formula  case  functional  remark  ZPE(TS) − ZPE(initial state), H isotope [eV]  zero-point energy of the transition state minus that of the reactant state, with deuterium [eV]  zero-point energy correction to the reverse barrier for hydrogen [eV]  zero-point vibrational energy correction to the reverse activation barrier, deuterium isotope [eV]  ZPE correction to the reaction energy (H) [eV]  reaction ZPE change, products minus reactants, with D [eV]
intact Al-O bond near the interface of amorphous Al₂O₃ on single-layer WSe₂  1.8 Å into the amorphous Al2O3 from interface 1, total charge 0, reaction: among the atoms of Al-O + H2, a step that breaks Al-O and H-H and forms Al-H, Al-O and O-H  r2SCAN+rVV10  one path at one site in one model; a more direct path may be much lower; only H's modes are counted; not checked against measurements  0.017  0.012  -0.032  -0.022  0.048  0.034
OSi2≡Si• centre near the SiO₂ interface on Si(001) (model 3)  0.7 Å into the Si from interface 2, total charge 0, reaction: Si-H + H′2 → Si-H′ + HH′  r2SCAN meta-GGA  one path at one site in one model; the products have a lower arrangement; only H's modes are counted; the same calculation in HSE06 missed its lab check  -0.071  -0.050  -0.054  -0.038  -0.017  -0.012
vacant O site near the interface of SiO₂ on 4H-SiC (0001) and (000-1)  3.1 Å into the amorphous SiO2 from interface 1, the Si face, (0001), of 4H-SiC against SiO2, total charge 0, reaction: Si-Si + NH3 → Si-NH2 + H-Si  r2SCAN meta-GGA  one path at one site in one model; the bonds that change differ from those named; an end point may not be fully relaxed; the reactants have a lower arrangement; the products have a lower arrangement; only H's modes are counted, with one too many at the saddle; not checked against measurements  -0.050  -0.035  0.038  0.027  -0.088  -0.062
Ge dangling bond with two Ge and one O back bonds near the Ge(001)/SiO₂ interface  0.6 Å into the Ge from interface 1, total charge 0, reaction: Ge• + NH3 → Ge-NH2 + H  r2SCAN meta-GGA  one path at one site in one model; the bonds that change differ from those named; the released atom ends up bonded, not free; the reactants have a lower arrangement; only H's modes are counted; not checked against measurements  -0.267  -0.189  -0.105  -0.074  -0.162  -0.114
Si₂Ge≡Ge• centre near the SiO₂/relaxed Si₀.₅Ge₀.₅(001) interface  0.9 Å into the Si0.5Ge0.5 from interface 1, total charge 0, reaction: Ge• + NH3 → Ge-NH2 + H  r2SCAN meta-GGA  one path at one site in one model; the bonds that change differ from those named; the released atom ends up bonded, not free; only H's modes are counted; not checked against measurements  -0.236  -0.167  -0.087  -0.062  -0.149  -0.105
dangling bond on a Ge atom back-bonded to two Ge and one Si, near the interface between SiO₂ and unstrained Si₀.₂₅Ge₀.₇₅(001)  0.5 Å into the Si0.25Ge0.75 from interface 2, total charge 0, reaction: Ge-H → H in one of that atom's back bonds  r2SCAN meta-GGA  one path at one site in one model; the products have a lower arrangement; only H's modes are counted; the same calculation in HSE06 missed its lab check  -0.057  -0.040  -0.022  -0.015  -0.035  -0.025